DFT results

- bare amorphous Al2O3, reaction Al* + 3 HCl(g) + 2 PMe3(g) → Al vacancy holding 3 H + AlCl3(PMe3)2(g) at a top Al atom (originally bonded to 3 O), 1.11 nm² cell: ωB97M-V//r2SCAN+rVV10 (remark: not checked against measurements; one patch of a glass that a learned potential made) ΔE_overall per atom removed -4.31 eV